Simulation summary

When CuGaAl6 (P4/mmm) is calculated with r²SCAN, the Vzz(Cu) is 0.12 ×10²¹ V/m², the EFG asymmetry parameter η at the Cu site is 0.00, the size of the Cu NMR quadrupolar coupling CQ is 0.659 MHz and the highest NQR transition frequency for Cu is 0.329 MHz. When Ra2AsBr (R-3m, #166) is calculated with r2SCAN+rVV10, the Vzz(Br) is -2.10 ×10²¹ V/m², the EFG asymmetry parameter η at the Br site is 0.00, the size of the Br NMR quadrupolar coupling CQ is 15.7 MHz and the highest NQR transition frequency for Br is 7.85 MHz. When GdO(IO3) (Pca21, #29) is calculated with r2SCAN+rVV10, the Vzz(Gd) is 16.7 ×10²¹ V/m², the EFG asymmetry parameter η at the Gd site is 0.30, the size of the Gd NMR quadrupolar coupling CQ is 514 MHz, the highest NQR transition frequency for Gd is 261 MHz, the Vzz(I) is -57.0 ×10²¹ V/m² and the EFG asymmetry parameter η at the I site is 0.13. When Sr6TiRu2O12 (C2/m, #12) is calculated with r²SCAN, the Vzz(Ti) is 0.81 ×10²¹ V/m², the EFG asymmetry parameter η at the Ti site is 0.59, the size of the Ti NMR quadrupolar coupling CQ is 4.84 MHz, the highest NQR transition frequency for Ti is 0.999 MHz, the Vzz(Ru) is 11.9 ×10²¹ V/m² and the EFG asymmetry parameter η at the Ru site is 0.27. When Sc4RhIr2 (R-3m) is calculated with r²SCAN, the Vzz(Rh) is -1.22 ×10²¹ V/m² and the EFG asymmetry parameter η at the Rh site is 0.00. When FeTiF6 (Immm, #71) is calculated with r2SCAN+U, the Vzz(Fe) is 20.5 ×10²¹ V/m², the EFG asymmetry parameter η at the Fe site is 0.05, the Vzz(Ti) is -1.01 ×10²¹ V/m², the EFG asymmetry parameter η at the Ti site is 0.23, the size of the Ti NMR quadrupolar coupling CQ is 6.05 MHz and the highest NQR transition frequency for Ti is 1.29 MHz. We ran r2SCAN+U+rVV10 on FeP5O15 (P21/m) and found that its Vzz(Fe) is -1.70 ×10²¹ V/m² and its EFG asymmetry parameter η at the Fe site is 0.17. We ran r²SCAN on Ru2Rh5Pt2 (P-1, #2) and found that its Vzz(Ru) is 1.53 ×10²¹ V/m², its EFG asymmetry parameter η at the Ru site is 0.63, its size of the Ru NMR quadrupolar coupling CQ is 17.0 MHz and its highest NQR transition frequency for Ru is 4.78 MHz. We ran r²SCAN on PbPd2O4 (I41/a) and found that its Vzz(Pb) is 18.2 ×10²¹ V/m², its EFG asymmetry parameter η at the Pb site is 0.00, its Vzz(O) is -3.37 ×10²¹ V/m², its EFG asymmetry parameter η at the O site is 0.61, its size of the O NMR quadrupolar coupling CQ is 2.09 MHz and its highest NQR transition frequency for O is 0.588 MHz. When MnV2O5 (Cmcm, #63) is calculated with r2SCAN+U, the Vzz(Mn) is -0.52 ×10²¹ V/m², the EFG asymmetry parameter η at the Mn site is 0.65, the size of the Mn NMR quadrupolar coupling CQ is 4.16 MHz, the highest NQR transition frequency for Mn is 1.17 MHz, the Vzz(V) is 4.38 ×10²¹ V/m² and the EFG asymmetry parameter η at the V site is 0.70. We ran r²SCAN on MgIrGa3 (P21/m, #11) and found that its Vzz(Mg) is 1.91 ×10²¹ V/m², its EFG asymmetry parameter η at the Mg site is 0.97, its size of the Mg NMR quadrupolar coupling CQ is 9.20 MHz and its highest NQR transition frequency for Mg is 2.44 MHz. When Cu2PSe4 (I-42m) is calculated with r²SCAN, the Vzz(Se) is 41.2 ×10²¹ V/m² and the EFG asymmetry parameter η at the Se site is 0.19. When Zr2NbIr (P4/mmm, #123) is calculated with r²SCAN, the Vzz(Zr) is 5.64 ×10²¹ V/m², the EFG asymmetry parameter η at the Zr site is 0.36, the size of the Zr NMR quadrupolar coupling CQ is 24.0 MHz, the highest NQR transition frequency for Zr is 7.03 MHz, the Vzz(Nb) is -3.96 ×10²¹ V/m² and the EFG asymmetry parameter η at the Nb site is 0.00. When ordered NaMg0.5Zn0.5Bi (Ibam, #72) is calculated with r2SCAN+rVV10, the Vzz(Bi) is -17.9 ×10²¹ V/m², the EFG asymmetry parameter η at the Bi site is 0.68, the size of the Bi NMR quadrupolar coupling CQ is 183 MHz and the highest NQR transition frequency for Bi is 29.4 MHz. We ran r²SCAN on MnRh2Zn (P4/mmm, #123) and found that its Vzz(Zn) is 0.52 ×10²¹ V/m², its EFG asymmetry parameter η at the Zn site is 0.27, its size of the Zn NMR quadrupolar coupling CQ is 1.54 MHz and its highest NQR transition frequency for Zn is 0.454 MHz. We ran r2SCAN+rVV10 on Hg3TeCl4 (Pbca, #61) and found that its Vzz(Te) is -18.0 ×10²¹ V/m² and its EFG asymmetry parameter η at the Te site is 0.53. When Sc3Ir2In4 (P-6, #174) is calculated with r²SCAN, the Vzz(Sc) is 1.95 ×10²¹ V/m², the EFG asymmetry parameter η at the Sc site is 0.54, the size of the Sc NMR quadrupolar coupling CQ is 10.3 MHz and the highest NQR transition frequency for Sc is 2.15 MHz. When Mg2Ni6BC (Fm-3m, #225) is calculated with r²SCAN, the Vzz(Mg) is 0.00 ×10²¹ V/m², the Vzz(Ni) is 1.83 ×10²¹ V/m², the EFG asymmetry parameter η at the Ni site is 0.00, the size of the Ni NMR quadrupolar coupling CQ is 7.16 MHz, the highest NQR transition frequency for Ni is 3.58 MHz and the Vzz(B) is 0.00 ×10²¹ V/m². When Ba5Zn2(BO3)4F2 (C2/c, #15) is calculated with r²SCAN, the Vzz(Zn) is -3.16 ×10²¹ V/m², the EFG asymmetry parameter η at the Zn site is 0.51, the size of the Zn NMR quadrupolar coupling CQ is 9.33 MHz, the highest NQR transition frequency for Zn is 2.68 MHz, the Vzz(F) is 1.18 ×10²¹ V/m² and the EFG asymmetry parameter η at the F site is 0.23. When C5H4BrNO3 (Pna21, #33) is calculated with r2SCAN+rVV10, the Vzz(N) is -1.39 ×10²¹ V/m², the EFG asymmetry parameter η at the N site is 0.90, the size of the N NMR quadrupolar coupling CQ is 0.689 MHz, the highest NQR transition frequency for N is 0.672 MHz, the Vzz(Br) is 76.5 ×10²¹ V/m² and the EFG asymmetry parameter η at the Br site is 0.01. When SrZn2P2 (P-3m1) is calculated with r²SCAN, the Vzz(Sr) is -1.58 ×10²¹ V/m², the EFG asymmetry parameter η at the Sr site is 0.00, the size of the Sr NMR quadrupolar coupling CQ is 11.6 MHz, the highest NQR transition frequency for Sr is 1.94 MHz, the Vzz(Zn) is 1.28 ×10²¹ V/m² and the EFG asymmetry parameter η at the Zn site is 0.00. When Ir3ZnGa2 (P4/mmm, #123) is calculated with r²SCAN, the Vzz(Zn) is 0.88 ×10²¹ V/m², the EFG asymmetry parameter η at the Zn site is 0.00, the size of the Zn NMR quadrupolar coupling CQ is 2.60 MHz, the highest NQR transition frequency for Zn is 0.779 MHz, the Vzz(Ga) is -0.23 ×10²¹ V/m² and the EFG asymmetry parameter η at the Ga site is 0.00. We ran r2SCAN+rVV10 on BaYbPBr (R3m, #160) and found that its Vzz(Ba) is -1.82 ×10²¹ V/m², its EFG asymmetry parameter η at the Ba site is 0.00, its size of the Ba NMR quadrupolar coupling CQ is 10.4 MHz, its highest NQR transition frequency for Ba is 5.20 MHz, its Vzz(P) is 1.08 ×10²¹ V/m² and its EFG asymmetry parameter η at the P site is 0.00. We ran r²SCAN on SrLaIn (Pnma, #62) and found that its Vzz(Sr) is 0.87 ×10²¹ V/m², its EFG asymmetry parameter η at the Sr site is 0.09, its size of the Sr NMR quadrupolar coupling CQ is 6.39 MHz, its highest NQR transition frequency for Sr is 1.06 MHz, its Vzz(La) is -3.25 ×10²¹ V/m² and its EFG asymmetry parameter η at the La site is 0.30.